Simulation summary

## amorphous Ga-Zn mixed oxide with a molar Ga-to-Zn ratio of 1:1, Zn atom (neighbours O at 1.95, 1.97, 2.00 and 2.04 Å; nearest metal Ga at 2.97 Å; 2.4 Å from the defect) at an O vacancy holding one H (charge 0; as H on metal; the missing O was bonded to 2 Ga and 1 Zn; nearest metals Zn at 1.8 Å, Ga at 1.9 Å, Zn at 2.5 Å, Ga at 2.8 Å and Ga at 3.3 Å)
HSE06 on r2SCAN geometries results
remark: a learned potential made the glass; this form is never the stable one in HSE06
s contribution to the local spin moment in the PAW sphere: 0.003 electrons
atomic p spin population (PAW sphere): 0.002 electrons
l = 2 spin population in the atom's PAW augmentation sphere: 0.001 electrons

## V_O point defect at the 180° DW on (010) in o-Hf0.5Zr0.5O2 (Pca2_1), tetragonal distortion pattern retained, polar layers in registry, alternating cation planes along [001], q = +2, defect at fractional coordinates (0.25, 0.75, 0.25) of the nonpolar parent, 3-coordinate O site, 53 Å² of wall per defect
LDA on r2SCAN+rVV10 geometries results
remark: not checked against measurements; the wall slides freely from some places; the wall is held partway through a step, so it depends on the defects' spacing; uncorrected for its images' field, which can attract the wall
defect binding energy at the domain wall, where positive values favor binding: 0.619 eV

## InGaZnO4 (amorphous), reaction In-O + H2O → In-OH + H-O of one molecule with one In-O bond, at one 2.27 Å bond picked as typical, with the attacked In bonded to 6 O, and the leaving O to 2 Ga, 1 Zn and 1 In at angles of 95°, 96° and 96° to the bond
transition-state theory on r2SCAN+rVV10 results
remark: not checked against measurements; a learned potential made the glass; other bonds change too; the search is unsure in glasses with a metal; includes the molecule's move from another atom, where it may react more easily; the attacked bond doesn't fully break; a higher saddle may lie on the way; no tunnelling or back reaction
log10 of the reaction rate constant k in s⁻¹ at 400 °C, starting from the molecular precursor state beside the bond: 6.3
log10 of the reaction rate constant k in s⁻¹ at 900 °C, starting from the molecular precursor state beside the bond: 9.4

## gaseous MoO2Cl2(OH2)⁻, doublet, in loosely held pieces, anion of: aquadichlorodioxomolybdenum
ωB97X-D3(BJ) results
shortest Mo–O distance: 1.703 Å
shortest Mo–Cl distance: 2.342 Å